Calculated properties

the reaction N2H4* → NH2NH* + H* on Rh(111) precovered with 1.3 acac per nm², 1.57 nm² cell, acac: acetylacetonate; harmonic transition-state theory on rev-vdW-DF2 (remark: this method missed its lab check on clean surfaces' barriers); log10 of the forward rate constant in s⁻¹ (200 °C) 5.0; log10 of the forward rate constant in s⁻¹ (300 °C) 6.4; log10 of the forward rate constant in s⁻¹ (400 °C) 7.5; log10 of the backward rate constant in s⁻¹ (300 °C, per site at unit coverages) 3.5
step from cyclo[C(CHCH)CHCHCHCHCH]* and O* (initial state) to cyclo[C(CHC)CHCHCHCHCH]* and OH* (final state) on the Ru(0001) facet; harmonic transition-state theory on r²SCAN+rVV10//rev-vdW-DF2 (remark: the same calculation in rev-vdW-DF2 missed its lab check on barriers); log10 of the forward rate constant in s⁻¹ (200 °C, per site at unit coverages) -2.3; log10 of the forward rate constant in s⁻¹ (300 °C, per site at unit coverages) 0.4; log10 of the forward rate constant in s⁻¹ (400 °C, per site at unit coverages) 2.3; log10 of the backward rate constant in s⁻¹ (300 °C, per site at unit coverages) 4.4
dissociation of CH₃CH* into CH₂CH* and H* on the Si-terminated TiSi(210) surface (lattice parameters b < c < a); harmonic transition-state theory on rev-vdW-DF2 (remark: this method missed its lab check on barriers); log10 of the forward rate constant in s⁻¹ (200 °C) 7.6; log10 of the forward rate constant in s⁻¹ (300 °C) 8.5; log10 of the forward rate constant in s⁻¹ (400 °C) 9.2; log10 of the backward rate constant in s⁻¹ (300 °C, per site at unit coverages) 11.0
SiCl₄* dissociation to SiCl₃* + Cl* on Si-terminated PtSi(011) (cell axes ordered b < a < c); harmonic transition-state theory on optB88-vdW//rev-vdW-DF2 (remark: the same calculation in rev-vdW-DF2 missed its lab check on barriers); log10 of the forward rate constant in s⁻¹ (200 °C) 6.6; log10 of the forward rate constant in s⁻¹ (300 °C) 7.6; log10 of the forward rate constant in s⁻¹ (400 °C) 8.3; log10 of the backward rate constant in s⁻¹ (300 °C, per site at unit coverages) -5.0; log10 of the reaction probability per collision from the gas (300 °C) -4.0
the reaction C2H4* + O* → CH2CH* + OH* on Mo(111); harmonic transition-state theory on optB88-vdW//rev-vdW-DF2 (remark: the same calculation in rev-vdW-DF2 missed its lab check on barriers); log10 of the forward rate constant in s⁻¹ (200 °C, per site at unit coverages) 1.6; log10 of the forward rate constant in s⁻¹ (300 °C, per site at unit coverages) 3.5; log10 of the forward rate constant in s⁻¹ (400 °C, per site at unit coverages) 4.9; log10 of the backward rate constant in s⁻¹ (300 °C, per site at unit coverages) 7.9
the reaction Rh(C2H5)(CO)2* → Rh(CO)2* + C2H5* on Al/Rh-terminated RhAl(110); harmonic transition-state theory on RPBE//rev-vdW-DF2; log10 of the forward rate constant in s⁻¹ (200 °C) 6.7; log10 of the forward rate constant in s⁻¹ (300 °C) 7.8; log10 of the forward rate constant in s⁻¹ (400 °C) 8.6; log10 of the backward rate constant in s⁻¹ (300 °C, per site at unit coverages) 5.1
CF₂O(a) → CFO(a) + F(a) on the Ir(211) facet; harmonic transition-state theory on r²SCAN+rVV10//rev-vdW-DF2 (remark: the same calculation in rev-vdW-DF2 missed its lab check on barriers); log10 of the forward rate constant in s⁻¹ (200 °C) 10.0; log10 of the forward rate constant in s⁻¹ (300 °C) 10.5; log10 of the forward rate constant in s⁻¹ (400 °C) 10.8; log10 of the backward rate constant in s⁻¹ (300 °C, per site at unit coverages) -0.9; log10 of the reaction probability per collision from the gas (300 °C) 0.0
the reaction C2H6* → 2 CH3* on Si/Ti-terminated Ti5Si3(0001); harmonic transition-state theory on r²SCAN+rVV10//rev-vdW-DF2 (remark: the same calculation in rev-vdW-DF2 missed its lab check on barriers; run without spin, with rev-vdW-DF2's change with spin added; the program warned about an electronic state); log10 of the forward rate constant in s⁻¹ (200 °C) -5.4; log10 of the forward rate constant in s⁻¹ (300 °C) -2.2; log10 of the forward rate constant in s⁻¹ (400 °C) 0.0; log10 of the backward rate constant in s⁻¹ (300 °C, per site at unit coverages) -19.0; log10 of the reaction probability per collision from the gas (300 °C) -13.8
reaction Ti(N(CH3)2)2* → Ti(N(CH3)2)* + N(CH3)2* on N/Ti-terminated TiN(100); harmonic transition-state theory on r²SCAN+rVV10//rev-vdW-DF2 (remark: the same calculation in rev-vdW-DF2 missed its lab check on barriers); log10 of the forward rate constant in s⁻¹ (200 °C) -9.2; log10 of the forward rate constant in s⁻¹ (300 °C) -5.4; log10 of the forward rate constant in s⁻¹ (400 °C) -2.7; log10 of the backward rate constant in s⁻¹ (300 °C, per site at unit coverages) 7.8
the reaction CCC* → C2* + C* on Si-terminated ZrSi2(021) (axes c < a < b); harmonic transition-state theory on rev-vdW-DF2 (remark: this method missed its lab check on barriers; the surface itself rearranges); log10 of the forward rate constant in s⁻¹ (200 °C) -1.0; log10 of the forward rate constant in s⁻¹ (300 °C) 1.5; log10 of the forward rate constant in s⁻¹ (400 °C) 3.3; log10 of the backward rate constant in s⁻¹ (300 °C, per site at unit coverages) 0.6
the reaction Mo(NH2)F* → MoF* + NH2* on Mo/N-terminated β-Mo2N(001); harmonic transition-state theory on rev-vdW-DF2 (remark: this method missed its lab check on barriers); log10 of the forward rate constant in s⁻¹ (200 °C) 3.5; log10 of the forward rate constant in s⁻¹ (300 °C) 5.3; log10 of the forward rate constant in s⁻¹ (400 °C) 6.6; log10 of the backward rate constant in s⁻¹ (300 °C, per site at unit coverages) 8.8
Al(CH₃)Br* fragmentation step giving AlBr* + CH₃* on an W(110) slab; harmonic transition-state theory on optB88-vdW//rev-vdW-DF2 (remark: the same calculation in rev-vdW-DF2 missed its lab check on barriers; a bond is so stretched that an adsorbate may be little more than its pieces; the barrier may be far too high, as the path may not begin at the reactant's lowest pose; no saddle, as the path falls straight to the products); log10 of the forward rate constant in s⁻¹ (200 °C) 7.4; log10 of the forward rate constant in s⁻¹ (300 °C) 8.1; log10 of the forward rate constant in s⁻¹ (400 °C) 8.6
reaction (Cp)* → CHCHCHCHCH* on Co/Si-terminated CoSi(100); harmonic transition-state theory on rev-vdW-DF2 (remark: this method missed its lab check on barriers; the barrier may be too low, as DFT didn't follow the whole path); log10 of the forward rate constant in s⁻¹ (200 °C) 2.2; log10 of the forward rate constant in s⁻¹ (300 °C) 4.1; log10 of the forward rate constant in s⁻¹ (400 °C) 5.4; log10 of the backward rate constant in s⁻¹ (300 °C) 6.1
Al(CH₃)₃I_ad → Al(CH₃)₃_ad + I_ad on Al-terminated γ-TiAl (110); harmonic transition-state theory on rev-vdW-DF2 (remark: this method missed its lab check on barriers; only an estimate, as no saddle converged); log10 of the forward rate constant in s⁻¹ (200 °C) 11.1; log10 of the forward rate constant in s⁻¹ (300 °C) 11.6; log10 of the forward rate constant in s⁻¹ (400 °C) 12.0; log10 of the backward rate constant in s⁻¹ (300 °C, per site at unit coverages) 9.0
CHC(ads) → C2(ads) + H(ads) on Al-terminated θ-phase CuAl₂(001); harmonic transition-state theory on RPBE//rev-vdW-DF2 (remark: the surface itself rearranges); log10 of the forward rate constant in s⁻¹ (200 °C) 4.5; log10 of the forward rate constant in s⁻¹ (300 °C) 6.0; log10 of the forward rate constant in s⁻¹ (400 °C) 7.1; log10 of the backward rate constant in s⁻¹ (300 °C, per site at unit coverages) 8.9
the reaction CF3* → CF2* + F* on Co(0001); harmonic transition-state theory on RPBE//rev-vdW-DF2; log10 of the forward rate constant in s⁻¹ (200 °C) 9.8; log10 of the forward rate constant in s⁻¹ (300 °C) 10.4; log10 of the forward rate constant in s⁻¹ (400 °C) 10.8; log10 of the backward rate constant in s⁻¹ (300 °C, per site at unit coverages) 6.1
CH₃NCCH* → CH₃N* + CHC* on Al-terminated RuAl(100); harmonic transition-state theory on optB88-vdW//rev-vdW-DF2 (remark: the same calculation in rev-vdW-DF2 missed its lab check on barriers); log10 of the forward rate constant in s⁻¹ (200 °C) 1.7; log10 of the forward rate constant in s⁻¹ (300 °C) 3.7; log10 of the forward rate constant in s⁻¹ (400 °C) 5.2; log10 of the backward rate constant in s⁻¹ (300 °C, per site at unit coverages) 7.4
the reaction Al(CH3CH(CH2)CH3)Cl* → Al(CH3CH(CH2)CH3)* + Cl* on Al-terminated Al3Ta(110); harmonic transition-state theory on RPBE//rev-vdW-DF2 (remark: no saddle was found on the path); log10 of the forward rate constant in s⁻¹ (200 °C) 9.1; log10 of the forward rate constant in s⁻¹ (300 °C) 9.9; log10 of the forward rate constant in s⁻¹ (400 °C) 10.4
reaction Mo(CO)6* → Mo(CO)5* + CO* on Si-terminated tetragonal MoSi2(112) precovered with 2.4 Cl per nm², lateral cell area: 1.65 nm²; harmonic transition-state theory on optB88-vdW//rev-vdW-DF2 (remark: the same calculation in rev-vdW-DF2 missed its lab check on clean surfaces' barriers); log10 of the forward rate constant in s⁻¹ (200 °C) 2.2; log10 of the forward rate constant in s⁻¹ (300 °C) 3.6; log10 of the forward rate constant in s⁻¹ (400 °C) 4.7; log10 of the backward rate constant in s⁻¹ (300 °C, per site at unit coverages) -0.4; log10 of the reaction probability per collision from the gas (300 °C, if the layer doesn't block it) -7.4
reaction ScCp3* + H* → ScCp2* + CpH* on Al/Sc-terminated Al3Sc(111); harmonic transition-state theory on r²SCAN+rVV10//rev-vdW-DF2 (remark: the same calculation in rev-vdW-DF2 missed its lab check on barriers; only an estimate, as no saddle converged); log10 of the forward rate constant in s⁻¹ (200 °C, per site at unit coverages) -7.4; log10 of the forward rate constant in s⁻¹ (300 °C, per site at unit coverages) -3.9; log10 of the forward rate constant in s⁻¹ (400 °C, per site at unit coverages) -1.4; log10 of the backward rate constant in s⁻¹ (300 °C, per site at unit coverages) -2.4
dissociation of CCCCC* into CCCC* and C* on Si-terminated RhSi(011) (MnP structure, lattice parameters b < a < c); harmonic transition-state theory on rev-vdW-DF2 (remark: this method missed its lab check on barriers); log10 of the forward rate constant in s⁻¹ (200 °C) -6.9; log10 of the forward rate constant in s⁻¹ (300 °C) -3.3; log10 of the forward rate constant in s⁻¹ (400 °C) -0.8; log10 of the backward rate constant in s⁻¹ (300 °C, per site at unit coverages) 3.7
reaction SiN(CH3)2* → N(CH3)2* + Si* on Si-terminated C49-TiSi2(021) (axes a < c < b); harmonic transition-state theory on RPBE//rev-vdW-DF2; log10 of the forward rate constant in s⁻¹ (200 °C) 3.1; log10 of the forward rate constant in s⁻¹ (300 °C) 4.6; log10 of the forward rate constant in s⁻¹ (400 °C) 5.6; log10 of the backward rate constant in s⁻¹ (300 °C, per site at unit coverages) 8.7
SiHOH* → OH* + SiH* on Si-terminated Mo₃Si(110); harmonic transition-state theory on optB88-vdW//rev-vdW-DF2 (remark: the same calculation in rev-vdW-DF2 missed its lab check on barriers); log10 of the forward rate constant in s⁻¹ (200 °C) 7.7; log10 of the forward rate constant in s⁻¹ (300 °C) 8.5; log10 of the forward rate constant in s⁻¹ (400 °C) 9.1; log10 of the backward rate constant in s⁻¹ (300 °C, per site at unit coverages) 10.0
reaction Al(C2H5)3* → Al(C2H5)2* + C2H5* on Al/Ni-terminated NiAl(110) precovered with 4.3 CO per nm², lateral cell area: 0.94 nm²; harmonic transition-state theory on rev-vdW-DF2 (remark: this method missed its lab check on clean surfaces' barriers; it may split as it lands; may be too fast, as any rise to the separated fragments isn't counted); log10 of the forward rate constant in s⁻¹ (200 °C) 12.1; log10 of the forward rate constant in s⁻¹ (300 °C) 12.3; log10 of the forward rate constant in s⁻¹ (400 °C) 12.5